We ran r²SCAN+SOC on LaOs₂Cd₂C (No. 123) and found that its electronic density of states near the Fermi level (within about 0.2 eV) is 0.552 states/eV per atom.
We ran HSE06 on NiPtSi₂ (No. 31) and found that its electronic density of states near the Fermi level (within about 0.2 eV) is 0.230 states/eV per atom.
When VWMoMn (P42/mmc) is calculated with rVV10, the electronic density of states near the Fermi level (within about 0.2 eV) is 0.466 states/eV per atom.
When ScZr₄TiGe₄ (No. 83) is calculated with AM05, the electronic density of states near the Fermi level (within about 0.2 eV) is 0.955 states/eV per atom.
When HfPt₂ (No. 139) is calculated with r2SCAN, the electronic density of states near the Fermi level (within about 0.2 eV) is 0.504 states/eV per atom and the average electron speed at the Fermi level is 4.530 10⁵ m/s.
When KPrS₂ (No. 166) is calculated with PBEsol (remark: doubtful: the cells may be in different spin or electronic states, so their differences needn't come from the stated change), the electronic density of states near the Fermi level (within about 0.2 eV) is 2.058 states/eV per atom and the average electron speed at the Fermi level is 0.432 10⁵ m/s.
We ran LDA (VWN) on MnRhPdGa (F-43m) and found that its electronic density of states near the Fermi level (within about 0.2 eV) is 0.591 states/eV per atom, its average electron speed at the Fermi level is 4.064 10⁵ m/s, its spin polarization near the Fermi level is -29.60 % and its largest atomic spin magnetic moment is 3.676 μB.
When Y₃Zn₂Ga (No. 164) ((0001) biaxial strain, ε = +0.8%) is calculated with rev-vdW-DF2, the electronic density of states near the Fermi level (within about 0.2 eV) is 0.923 states/eV per atom.
When Pb2TiTaO6 (P4/mmm) is calculated with SCAN+rVV10, the electronic density of states near the Fermi level (within about 0.2 eV) is 0.313 states/eV per atom.
When Mn2MoN (R3m) (+2% biaxial strain in the (11-20) plane, other dimensions held) is calculated with PBEsol, the electronic density of states near the Fermi level (within about 0.2 eV) is 1.067 states/eV per atom, the average electron speed at the Fermi level is 2.476 10⁵ m/s, the spin polarization near the Fermi level is -10.72 %, the largest atomic spin magnetic moment is 1.326 μB, the strain energy is 15.25 meV/atom and the mean in-plane stress σ∥ (positive = tensile) is 10.82 GPa.
We ran MS-PBEl on In₅PSb₄ (No. 65) and found that its electronic density of states near the Fermi level (within about 0.2 eV) is 0.489 states/eV per atom.
We ran r2SCAN on VMo₂SiN₂ (No. 99) and found that its electronic density of states near the Fermi level (within about 0.2 eV) is 0.564 states/eV per atom.
When La₂PtCuAl₄ (No. 38) is calculated with HSE06, the electronic density of states near the Fermi level (within about 0.2 eV) is 0.269 states/eV per atom.
When Ca2PdAu3In2 (P3m1) (at 1 GPa) is calculated with HSE06, the electronic density of states near the Fermi level (within about 0.2 eV) is 0.378 states/eV per atom.
When Ag₅Cu₃ (No. 38) (under uniaxial strain of -1.6% in the [010] direction) is calculated with r2SCAN, the electronic density of states near the Fermi level (within about 0.2 eV) is 0.259 states/eV per atom and the applied uniaxial stress (σ > 0 for tension) is -1.492 GPa.
We ran TM on Ag₃Cu₃Sn₂ (No. 47) and found that its electronic density of states near the Fermi level (within about 0.2 eV) is 0.273 states/eV per atom.
We ran vdW-DF-C09 on Ir₃Pt₂Al₅ (No. 123) ((001) biaxial strain, ε = -2%) and found that its electronic density of states near the Fermi level (within about 0.2 eV) is 0.246 states/eV per atom.
When Co₄PtNi₃ (No. 12) ((100) biaxial strain, ε = -2.25%) is calculated with mBEEF, the electronic density of states near the Fermi level (within about 0.2 eV) is 0.953 states/eV per atom, the spin polarization near the Fermi level is -67.48 % and the largest atomic spin magnetic moment is 1.944 μB.
When YPt₂NiGa₄ (No. 166) is calculated with r²SCAN+rVV10, the electronic density of states near the Fermi level (within about 0.2 eV) is 0.399 states/eV per atom.
When CaRu₂S₅O (No. 8) (under uniaxial strain of -2% in the [100] direction) is calculated with r2SCAN, the electronic density of states near the Fermi level (within about 0.2 eV) is 0.377 states/eV per atom, the strain energy is 2.506 meV/atom and the applied uniaxial stress (σ > 0 for tension) is -2.325 GPa.
We ran PBEsol on Zr₃Ti₃Sn₂Pb (No. 189) and found that its electronic density of states near the Fermi level (within about 0.2 eV) is 0.654 states/eV per atom, its polycrystalline shear modulus in the Voigt-Reuss-Hill approximation is 55.30 GPa, its Young's modulus (Voigt–Reuss–Hill average) is 143.7 GPa, its single-crystal elastic constant C11 is 191.7 GPa, its single-crystal elastic constant C12 is 84.15 GPa and its single-crystal elastic constant C13 is 95.08 GPa.
When Ta₂W₃Ru₄ (No. 164) is calculated with HSE06, the electronic density of states near the Fermi level (within about 0.2 eV) is 0.616 states/eV per atom.
We ran OFR2 on MnCo₂Pb (No. 225) and found that its electronic density of states near the Fermi level (within about 0.2 eV) is 0.405 states/eV per atom, its average electron speed at the Fermi level is 5.087 10⁵ m/s, its spin polarization near the Fermi level is 46.04 % and its largest atomic spin magnetic moment is 3.340 μB.
We ran PBEsol on Pt2Ni3Pb4 (P3m1) (-1.5% biaxial strain in the (0001) plane) and found that its electronic density of states near the Fermi level (within about 0.2 eV) is 0.523 states/eV per atom, its strain energy is 5.776 meV/atom and its mean in-plane stress σ∥ (positive = tensile) is -3.368 GPa.